## NiCuIn [P3m1]
SevenNet-0 (machine-learned potential) results
volume per atom: 14.3 Å³ per atom

## Ba2ZrTiO6 [Fm-3m]
PBEsol results
remark: without LO-TO splitting
highest Γ-point phonon frequency: 779 cm-1

## MnMo [Pm-3m]
PET-OMat-S (machine-learned potential) results
longitudinal sound velocity vl (polycrystalline): 5.327 km s⁻¹
transverse sound velocity vt of the polycrystalline aggregate: 2.343 km s⁻¹
elastic Debye temperature θD: 332.0 K

## SnGeSi10 [Cm], (001)-plane biaxial strain: +1.2%
PBEsol results
calculated lowest direct bandgap: 0.315 eV